When triclinic SnCoCl$_5$F (space group P1, no. 1) (at 2 GPa) is calculated with PBEsol+DMFT, the largest lasting moment of a d shell in the paramagnet is 2.949 μB and the largest instantaneous moment of a d shell is 2.962 μB.